DFT results

Within r2SCANh, BiFeCl₄ (P4/nnc) is found to have a formation enthalpy of -1.11 eV per atom.
The (100) surface of BiCdO2Br (P4mm) was studied in r2SCAN+rVV10 (remark: perhaps lowered by a distortion), where its surface formation energy equals 0.65 J/m2.